DFT results

- TaW5 [C2/m, No. 12], Ta_{W}[0] defect (site 1 of 3), 36-atom cell: r²SCAN D(E) averaged from about 0.4 eV below to about 0.4 eV above E_F 0.373 states/eV per atom
- Cu3Al4 [R-3m], (11-20) surface, 7.0 Å film: optB88-vdW (remark: doubtful: it includes the strain energy of another functional's geometry) surface energy per unit area 1.22 J m-2
- CsCl-type cobalt monosilicide, Au_{Co} defect, 12.5% Au: r²SCAN D(E) averaged from about 0.4 eV below to about 0.4 eV above E_F 0.541 states/eV per atom, electron spin polarization in an energy window around E_F -56.23 %, net μ_spin per cell 4.963 μ_B, max. atomic spin moment m_s 0.818 μ_B
- BaSr2FeSn2O9 [P-3m1, No. 164]: HISS (remark: doubtful: the cell and its end members may not have kept one structure) ΔH_mix relative to Sr3FeSn2O9 (P-3m1) and Ba3FeSn2O9 (P-3m1) 1.256 meV/atom
- Te2As2S [P-1, No. 2], nanosheet, 2 layers: LDA ionisation energy 5.39 eV
- TbNiBC [P4/nmm, No. 129], Fe_{Ni} defect, 1 in 8: HSE06 D(E) averaged from about 0.4 eV below to about 0.4 eV above E_F 0.153 states/eV per atom, electron spin polarization in an energy window around E_F 5.72 %, net μ_spin per cell 50.2 μ_B, max. atomic spin moment m_s 5.968 μ_B
- La2PtAl [R3m, No. 160], Ga_{Al} defect, 1 in 8: rev-vdW-DF2 (remark: doubtful: it includes the strain energy of another functional's geometry) energy of substitution -0.18 eV
- Fe4OF7 [Imm2], Os substituting for Fe (site 1 of 3), 1 in 12: PBEsol energy of substitution 4.14 eV
- ZnPS3 [P-1, No. 2], nanosheet, 2 layers: rVV10 electron affinity 3.84 eV
- tetragonal dimagnesium titanate: PBEsol calculated largest gap near E_F 3.530 eV, calculated energy gap between occupied and unoccupied states 3.530 eV
- wurtz-stannite Ag2CdSnS4: r²SCAN length of lattice vector a 8.053 Å, length of lattice vector b 7.213 Å, lattice parameter c 6.774 Å
- Sc4CoRh5Sn4 [Pm, No. 6]: PET-OMat-S (machine-learned potential) polycrystalline transverse sound velocity 2.757 km s⁻¹, Debye temperature Θ_D from the average sound velocity 347.8 K